Computed values

Compound	System	Functional	Remark	Infrared intensity per cell of a single line as high as the gain peak [km/mol]
H-terminated Si(110) (apart from the reaction site)	gain peak (mostly the symmetric B-H stretch of BH2 bonded to Ge) in the infrared difference spectrum (after less before, reacting groups only, field normal to the surface, 20 cm-1 line width) of the step BH3(g) → BH2* + H* (at two bonded surface atoms (bare Ge and bare Ge)), cell area 1.3 nm²	r2SCAN+rVV10	not checked against measurements; the product may have lower forms	33
clean Cu(111)	gain peak (mostly the C-H stretch of CH3 bonded to N) in the infrared difference spectrum (after less before, reacting groups only, field normal to the surface, 20 cm-1 line width) of the step SiMe3(NMe2) → SiMe3* + NMe2*, cell area 0.9 nm²	r2SCAN+rVV10	not checked against measurements; the product may have lower forms	59
bare (0001) surface of β-Si3N4	gain peak (mostly the antisymmetric C-H stretch of CH3 bonded to Si) in the infrared difference spectrum (after less before, reacting groups only, field normal to the surface, 20 cm-1 line width) of the step SiMe3(NMe2) → SiMe3* + NMe2*, cell area 1.5 nm²	r2SCAN+rVV10	not checked against measurements; the product may have lower forms	2.2
α-cristobalite SiO2(101) surface with 4.9 single silanol groups per nm²	gain peak (mostly the O-H stretch of hydrogen-bonded OH bonded to Si; the lower in wavenumber of 2 such) in the infrared difference spectrum (after less before, reacting groups only, field normal to the surface, 20 cm-1 line width) of the step Hf-O-H* + GaMe3 → Hf-O-GaMe2* + CH4 (earlier: HfCl4 binds at O-H and loses Cl as HCl, then H2O replaces the grafted group's Cl with OH, releasing HCl (three times)), cell area 1.6 nm²	r2SCAN+rVV10	not checked against measurements; the product may have lower forms	410
clean Ir(111)	gain peak (mostly the antisymmetric C-H stretch of CH3 bonded to Si) in the infrared difference spectrum (after less before, reacting groups only, field normal to the surface, 20 cm-1 line width) of the step SiMe3* → SiMe2* + Me* (earlier: SiMe3(NMe2) dissociates at its bond to NMe2), cell area 1.0 nm²	r2SCAN+rVV10	not checked against measurements; the product may have lower forms	1.9
Ru(0001), with a quarter layer of O in hcp hollows (2×2)	gain peak (mostly the symmetric C-H stretch of CH3 bonded to Pt) in the infrared difference spectrum (after less before, reacting groups only, field normal to the surface, 20 cm-1 line width) of the step Pt(MeCp)Me3 → Pt(MeCp)Me2* + Me*, 1.0 nm² cell	r2SCAN+rVV10	not checked against measurements; the product may have lower forms	10
hydroxylated monoclinic HfO2(-111), with 2.3 terminal OH and 2.3 bridging OH per nm²	gain peak (mostly the scissor of CH2 bonded to C and Ga) in the infrared difference spectrum (after less before, reacting groups only, field normal to the surface, 20 cm-1 line width) of the step O-H* + GaEt3 → O-GaEt2* + C2H6, 1.3 nm² cell	r2SCAN+rVV10	not checked against measurements; the product may have lower forms	2.0